DFT results

| Crystal | System | Method | Remark | Core-level W 4f7/2 binding energy (from the Fermi level, calibrated to one measured line) [eV] | Core-level W 4f7/2 binding-energy shift (relative to the substrate's own line) [eV] | Initial-state part of the W 4f7/2 shift (relative to the substrate's own line) [eV] | Final-state (screening) part of the W 4f7/2 shift (relative to the substrate's own line) [eV] |
|---|---|---|---|---|---|---|---|
| clean W(110) | surface W atom (bonded to 10 W, and to S of the adsorbate; level with the adsorbate-free surface's top heavy atom; one of 2 alike) beside intact adsorbed PhSH, coverage 0.88 per nm² | r2SCAN ΔSCF on r2SCAN+rVV10 geometries | its lab check passed, but had no case like this; at best metastable, as a reacted form is lower | 31.12 | -0.28 | -0.19 | -0.09 |